formula & space group & case & method & remark & result \\
\hline
(001)-oriented AuCsSe3 surface & C2/c, monoclinic & 7.1 Å thick & HSE06 & - & calculated band-gap energy 2.38 eV \\
Ni3CoFe2 & Cmmm, orthorhombic & neutral C_i, 36-site supercell & r2SCAN & - & max. displacement of host atoms 0.129 Å \\
L12 PdCu3 & Pm-3m & Ru substituting for Cu, 1 in 24 & PBEsol & - & DOS near EF (about ±0.4 eV) 0.469 states/eV per atom; spin polarisation near the Fermi level -2.08 %; maximum spin magnetic moment on a single atom 0.510 Bohr magnetons \\
Pd2BaSb2 & P4/nmm, tetragonal & Pb_Sb (4-fold site), on 1 of 12 sublattice sites & r2SCAN & - & lattice constant a 4.775 Å; c-axis lattice parameter 10.82 Å; average distance from the dopant site to its 4 nearest neighbors 2.829 Å; change in cell volume per atom 0.498 % \\
chalcopyrite AlCuS2 & I-42d, tetragonal & Li_Cu, on 1 of 10 sublattice sites & r2SCAN & - & ΔE_sub -1.96 eV \\
scheelite VScO4 & - & Ru_Sc, on 1 of 10 sublattice sites & HSE06 & doubtful: it includes the strain energy of another functional's geometry & ΔE_sub 8.62 eV \\
Ni3Pd3Co2 & Cm, monoclinic & - & HISS & doubtful: the cells may be in different spin or electronic states, so their differences needn't come from the stated change & DOS near EF (about ±0.4 eV) 0.250 states/eV per atom; spin polarisation near the Fermi level -16.69 %; maximum spin magnetic moment on a single atom 2.245 Bohr magnetons \\
(11-20)-oriented MgLiH3 surface & R-3, rhombohedral & 7.4 Å thick & vdW-DF-cx & doubtful: it includes the strain energy of another functional's geometry & surface energy 0.71 J m⁻² \\
ordered W3Se1.5S0.5 & Amm2, orthorhombic & - & optB88-vdW & doubtful: it includes the strain energy of another functional's geometry & mixing energy relative to W3S2 and W3Se2 in the I4/mmm structure 32.23 meV/atom \\
TaVCSe2 & - & Br_Se (next to 3 Ta) in a sheet, 12.5% Br doping & PBEsol & doubtful & vacuum work function 4.37 eV \\
AlInPSb & Cm, monoclinic & neutral V_P (site 1 of 4), 32-site supercell & mBEEF & - & calculated ε(lowest unoccupied) − ε(highest occupied) 0.000 eV \\
Ni5O8 & C2/m, monoclinic & - & PBEsol & not the ground state & DOS near EF (about ±0.4 eV) 0.518 states/eV per atom; spin polarisation near the Fermi level -16.31 %; maximum spin magnetic moment on a single atom 0.971 Bohr magnetons \\
Sc5AuCu4 & P4/mmm & - & PBEsol & - & formation energy per atom -0.38 eV atom⁻¹ \\
NaGaSi & P63/mmc & - & HISS & - & calculated band-gap energy 0.75 eV \\
Mo3BaSe3 & P63/m, hexagonal & - & PBEsol & - & calculated band-gap energy 0.00 eV \\
GaNa3I4 & I4/mmm, tetragonal & Sn_Ga, on 1 of 4 sublattice sites & LDA & - & calculated ε(lowest unoccupied) − ε(highest occupied) 0.000 eV \\
Pt8Sc2As & P4/mmm, tetragonal & neutral V_Pt (site 2 of 3), 33-atom host supercell, chemical potentials taken from the elemental phases & BEEF-vdW & doubtful: it includes the strain energy of another functional's geometry & defect formation energy 1.69 eV \\
BaAu2GaAl & I-4m2 & (100) surface, 4.5 Å film & WC & - & vacuum work function 3.29 eV \\
Ir3Co4 & R-3m & - & PBEsol & - & isotropic aggregate VS 3.209 km/s; ΘD (elastic) 460.3 K \\
TaRu & Cmmm & - & r2SCAN+rVV10 & - & DOS near EF (about ±0.2 eV) 0.793 states/eV per atom; mean Fermi velocity ⟨vF⟩ 4.674 10⁵ m/s \\
Al6PAsSb4 & P1, triclinic & neutral P_i, 48-site supercell & DD-r2SCANH & - & calculated width of the largest electronic gap close to EF 1.269 eV; calculated ε(lowest unoccupied) − ε(highest occupied) 1.269 eV; total spin magnetic moment of the cell 1 Bohr magnetons; maximum spin magnetic moment on a single atom 0.293 Bohr magnetons \\
In4GaAs5 & I-4 & (100) surface, 14.2 Å film & r2SCAN & - & surface energy 0.89 J m⁻² \\
(001)-oriented SrGeN2 surface & P21/c, monoclinic & 10.5 Å thick & LDA & - & IP 3.54 eV \\
Al2WTi3C2 & P3m1, trigonal & Ag_Ti (site 2 of 3), on 1 of 12 sublattice sites & MACE-MPA-0 (machine-learned potential) & - & ΔE_sub 3.56 eV \\